First-principles data

Compound, System, Functional, Remark, C_Q (e²qQ/h) of ⁶⁷Zn [MHz]
non-crystalline InGaZnO4 formed by cooling at 3 kelvin per picosecond, "Zn atom (bonded to 4 O; 3.76 Å from the defect) at interstitial H (charge +1; as a hydroxyl; nearest metals Zn at 2.4 Å, Zn at 2.5 Å, In at 2.7 Å, Ga at 2.7 Å and Zn at 2.8 Å)", HSE06 on r²SCAN geometries, such values missed their lab check; a learned potential made the glass; includes a lasting rearrangement of the glass, -10.0